DFT results

Within HSE06, Sc3GaO6 (Ia-3) (temperature: 300) is found to have a lattice thermal conductivity in its best direction at 300 K by the Boltzmann equation in HSE06 of 5.73 W/(m K), a mean lattice thermal conductivity with one isotope of each element at 300 K by the Boltzmann equation in HSE06 of 5.79 W/(m K), a share of the heat-carrying phonons' scattering that is by four-phonon collisions at 300 K by the Boltzmann equation in HSE06 of 3.2 %, a free path beyond which half of the heat is carried at 300 K by the Boltzmann equation in HSE06 of 29.1 nm, a lattice thermal conductivity along a at 300 K by the Boltzmann equation in HSE06 of 5.73 W/(m K) and a lattice thermal conductivity along b at 300 K by the Boltzmann equation in HSE06 of 5.73 W/(m K).

Within r2SCAN, of the electrons alone, at long wavelengths, Ba4Ti3O10 (I4/mmm) is found to have a birefringence of 0.049 and a refractive index of 2.316.

Al2Ge2O7 (C2/c) was studied in r2SCANh, where its computed least direct gap equals 5.47 eV, its density equals 4.13 g/cm³ and its energy above competing phases equals 29 meV/atom.

Within r2SCAN+D4, Dy4Te3S4 (C2/m) is found to have a density of 6.40 g/cm³ and an energy above competing phases of -3 meV/atom.

Within r2SCAN, BaZrN2 (P4/nmm) is found to have an electronic permittivity by r2SCAN of 6.79.

Within r2SCAN, Sr2Zn2Al (Immm) is found to have a formation energy of -0.26 eV/atom.

ScB3O6 (C2) was studied in DD-r2SCANH, where its computed band gap equals 8.58 eV.

CaZnBi2 (I4/mmm) was studied in r2SCAN, where its ratio of the second-greatest to the greatest of the three principal plasma energies equals 1, its share of sunlight that a flat surface absorbs equals 46 %, its transmittance of daylight through a film 200 nm thick equals 0.00 %, its plasmonic quality −ε1/ε2 at 555 nm equals 0.00, its reflectance at 555 nm equals 47 % and its contrast of the reflectance between polarisations at 555 nm equals 0 points.